Calculated properties

Tl3Pb2UTe6 (C2/m)
functional: r²SCAN+rVV10
spacing between the uppermost valence band and the next one of like spin: 0.02 eV

orthorhombic YCo2Zn5 (No. 71)
functional: r2SCAN
mean net atomic charge of Y from Bader analysis: 1.67 e
mean net atomic charge of Co from Bader analysis: -0.58 e
mean net atomic charge of Zn from Bader analysis: -0.10 e

hexagonal Pa2ZnAl3 (No. 194)
functional: r2SCAN
hyperbolic window width: 0.00 eV
average imaginary part of the interband relative permittivity (800–2500 nm): 69

orthorhombic PrRhZn (No. 62)
functional: r2SCAN
B_0: 95 GPa

tetragonal TaNi15Sb4 (No. 123)
functional: r2SCAN
Ni–Ni nearest-neighbor distance: 2.55 Å
shortest Ta–Ni bond length: 2.55 Å
shortest Ni–Sb bond length: 2.60 Å

orthorhombic potassium aurate (No. 63)
functional: r²SCAN+SOC
spin-orbit-induced spin splitting in the valence band: 0.00 meV
VB spin-splitting coefficient α: 0.00 eV Å
spin-splitting energy ΔE (CB): 0.00 meV
linear spin-splitting coefficient of the conduction band: 0.00 eV Å

orthorhombic AlCrSe3 (No. 62)
functional: r2SCAN
magnitude of the Cr quadrupole coupling constant: 3.06 MHz
Cr NQR frequency ν_NQR (highest line): 1.65 MHz

tetragonal Sc8In (No. 139)
functional: r2SCAN
mean net atomic charge of In from Bader analysis: -2.38 e